Calculated properties

crystal  symmetry  case  method  remark  result
BaB$_{2}$Se$_{6}$  Cmce, orthorhombic  Se-site F (FSe), Wyckoff site 16g, x = 0.21, y = 0.19, z = 0.59  HSE06  further charges may be stable  transition level ε(+/−) measured from the VBM 0.89 eV; transition level ε(+/−) measured down from the CBM 1.82 eV
A-lanthanum sesquioxide  -  N–Ge defect pair (NO–GeLa)  r²SCAN  the host may rearrange around Ge_La–N_O(-2)  transition level ε(0/2−) measured from the VBM 2.92 eV
rutile tin(IV) oxide  -  Sn-site Zn (ZnSn)  r²SCAN with HSE06 band edges  -  transition level ε(−/2−) measured from the VBM 1.64 eV; transition level ε(−/2−) measured down from the CBM 1.20 eV
Mg$_{2}$GeSiN$_{4}$  Pmn2$_{1}$, orthorhombic  Si vacancy defect (VSi)  HSE06  further charges may be stable  transition level ε(+/0) measured from the VBM 1.83 eV; transition level ε(+/0) measured down from the CBM 2.14 eV; transition level ε(0/−) measured from the VBM 2.41 eV; transition level ε(0/−) measured down from the CBM 1.56 eV; transition level ε(−/3−) measured from the VBM 3.14 eV; transition level ε(−/3−) measured down from the CBM 0.83 eV